First-principles data

HSE06+D3 predicts that CuC2N3 (Cmcm) (+1% biaxial strain in the (010) plane) has a calculated bandgap of 3.87 eV.
DFT-HSE06 predicts that Ge2Si (P3m1) (-2.25% biaxial strain in the (0001) plane, other dimensions held) has a calculated bandgap of 0.92 eV.